DFT results

crystal	space group	case	method	result	observed
monoclinic Ni-Cu compound Ni₂Cu₃	No. 12	element: Ni	r2SCAN, with a core hole	mean Ni 2p3/2 BE (with core hole) 851.82 eV; site-to-site spread in Ni 2p3/2 binding energy (max − min) 0.00 eV	-
NiTeSe	Pnma	-	GGA-PBEsol	mass density 7.61 g cm⁻³; formation energy with respect to competing phases -6 meV per atom; N(E_F) 0.55 per eV per atom	NiTeSe (kitkaite, P-3m1): density = 7.22 g/cm³ (measured specific gravity)
calcite-type aluminium orthoborate	-	-	HSE06+D3	computed smallest direct gap 8.12 eV; mass density 3.67 g cm⁻³; formation energy with respect to competing phases -11 meV per atom	-
orthorhombic Cr₃Al₂Ge₄ (chromium aluminum germanide)	No. 59	(311) surface plane	r²SCAN	E_vac − E_F 4.33 eV	-